Simulation summary

gaseous Pd(hfac)2, name: bis(hexafluoroacetylacetonato)palladium
functional: ωB97M-V//ωB97X-D3(BJ)
contribution of palladium 4d atomic orbitals to the molecular orbital holding the excess electron in the relaxed anion: 64 %
contribution of oxygen 2p atomic orbitals to the molecular orbital holding the excess electron in the relaxed anion: 26 %
rms radius of the added electron's orbital at the anion equilibrium geometry: 1.7 Å

gaseous PdH2, name: palladium dihydride
functional: ωB97M-V//ωB97X-D3(BJ)
contribution of palladium 4d atomic orbitals to the molecular orbital holding the excess electron in the relaxed anion: 37 %
contribution of hydrogen 1s atomic orbitals to the molecular orbital holding the excess electron in the relaxed anion: 31 %
contribution of palladium 5s atomic orbitals to the molecular orbital holding the excess electron in the relaxed anion: 23 %
excess-electron MO fraction outside the free atoms' occupied AO shells (optimized anion): 9 %
rms radius of the added electron's orbital at the anion equilibrium geometry: 1.7 Å